Calculated properties

Crystal; System; Theory; Remark; Result
otherwise H-passivated (110) surface of Si; band of the bend of SiH bonded to three Si (4 modes per cell) at the reacting site before the step SiH2Cl2(g) → SiH2Cl* + Cl* (at two bonded surface atoms (bare Ge and bare Ge)), cell area 1.3 nm²; r²SCAN+rVV10; -; "harmonic wavenumber (intensity-weighted mean) 626 cm-1; harmonic wavenumber with D in place of H 468 cm-1"
hydroxyl-terminated α-Al2O3(0001) (15.3 μ-OH/nm²); gain peak (mostly the C-H stretch of CH bonded to two C) in the infrared difference spectrum (after less before, reacting groups only, field normal to the surface, 20 cm-1 line width) of the step O-H* + Hf(MeCp)2Me(OMe) → O-Hf(MeCp)2(OMe)* + CH4, cell area 1.4 nm²; r²SCAN+rVV10; "such values missed their lab check in r2SCAN+rVV10; the product may have lower forms"; harmonic wavenumber 3180 cm-1
gaseous CoI2⁺; quintet, cation of: cobalt diiodide; ωB97X-D3(BJ); a ground state's spin is unsure; "harmonic wavenumber (mode 1 of 4 in ascending order) 35 cm-1; harmonic wavenumber (mode 2 of 4 in ascending order) 37 cm-1; harmonic wavenumber (mode 3 of 4 in ascending order) 150 cm-1; harmonic wavenumber (mode 4 of 4 in ascending order) 273 cm-1"
α-cristobalite SiO2(101) with 4.9 single silanols per nm²; "band of the skeletal bend at C bonded to Mo and O (mixed with the skeletal bend at Mo bonded to five C and O; antisymmetric Mo-C stretch of C bonded to Mo and O; the 4th highest in wavenumber of 4 such; 5 modes per cell) at the reacting site after the step Mo(CO)6 → Mo(CO)5* + CO, 1.6 nm² cell"; r²SCAN+rVV10; "such values missed their lab check in r2SCAN+rVV10; the product may have lower forms; less sure, as it couples to atoms that were held"; "harmonic wavenumber (intensity-weighted mean) 369 cm-1; harmonic wavenumber with D in place of H 371 cm-1"